crystal  space group  case  theory  result
HgZnCdSe3  Cc  +2% uniaxial strain along [010], other dimensions held  DFT (r2SCAN)  total energy per atom referenced to zero strain 2.833 meV per atom; uniaxial stress (tension positive) 1.673 GPa
Al5C3N  P6_3mc  +1% biaxial strain in the (0001) plane  PET-MAD-S 1.6+D3(BJ) (machine-learned potential)  total energy per atom referenced to zero strain 2.786 meV per atom; mean in-plane stress σ∥ (positive = tensile) 3.967 GPa
Rb3NbSeTe3  R3m  -1.2% biaxial strain in the (0001) plane  DFT-PBEsol  total energy per atom referenced to zero strain 0.698 meV per atom; mean in-plane stress σ∥ (positive = tensile) -0.232 GPa
CdInPS  R3m  +2.4% uniaxial strain along [0001]  PET-OMAD-S (machine-learned potential)  total energy per atom referenced to zero strain 3.913 meV per atom; uniaxial stress (tension positive) 2.093 GPa
rock-salt PbSe  Fm-3m  -3.6% uniaxial strain along [111]  PET-OMAD-S (machine-learned potential)  total energy per atom referenced to zero strain 3.119 meV per atom; uniaxial stress (tension positive) -0.942 GPa
AgCuPS4  I-4  -4.5% biaxial strain in the (001) plane, other dimensions held  PET-OMAD-S (machine-learned potential)  total energy per atom referenced to zero strain 23.09 meV per atom; mean in-plane stress σ∥ (positive = tensile) -4.265 GPa
ZrNbRe2  P4/mmm  +3.38% shear strain between [100] and [001]  PET-OMAD-S (machine-learned potential)  total energy per atom referenced to zero strain 4.401 meV per atom; shear component of the stress tensor 2.558 GPa
BiGaF6  R-3  +0.5% biaxial strain in the (11-20) plane  DFT (r2SCAN)  total energy per atom referenced to zero strain 0.134 meV per atom; mean in-plane stress σ∥ (positive = tensile) 0.339 GPa
MgSiO3  C2/m  +1.6% biaxial strain in the (001) plane  optB88-vdW  total energy per atom referenced to zero strain 4.720 meV per atom; mean in-plane stress σ∥ (positive = tensile) 4.503 GPa
CaZn2P2  P-3m1  +1.5% biaxial strain in the (0001) plane  DFT-PBEsol  total energy per atom referenced to zero strain 4.293 meV per atom; mean in-plane stress σ∥ (positive = tensile) 2.550 GPa
Sn4Si3C  P3m1  +0.75% biaxial strain in the (0001) plane  MACE-MPA-0 (machine-learned potential)  total energy per atom referenced to zero strain 1.008 meV per atom; mean in-plane stress σ∥ (positive = tensile) 0.859 GPa
BeZn3S4  P-43m  +0.8% uniaxial strain along [001]  DFT (r2SCAN)  total energy per atom referenced to zero strain 0.267 meV per atom; uniaxial stress (tension positive) 0.592 GPa
ScInAl2N4  C2/m  +2% biaxial strain in the (001) plane  MACE-MPA-0 (machine-learned potential)  total energy per atom referenced to zero strain 9.367 meV per atom; mean in-plane stress σ∥ (positive = tensile) 6.972 GPa
Si3GeSn2  I-4m2  +3% biaxial strain in the (001) plane, other dimensions held  GFN1-xTB (tight binding)  total energy per atom referenced to zero strain 20.40 meV per atom; mean in-plane stress σ∥ (positive = tensile) 3.854 GPa
PoCl  C2/m  +1.5% biaxial strain in the (001) plane  r²SCAN+D3(BJ)  total energy per atom referenced to zero strain 2.506 meV per atom; mean in-plane stress σ∥ (positive = tensile) 0.814 GPa
Ga2AlBN4  P-42m  +1.5% biaxial strain in the (001) plane  SOGGA  total energy per atom referenced to zero strain 4.321 meV per atom; mean in-plane stress σ∥ (positive = tensile) 4.883 GPa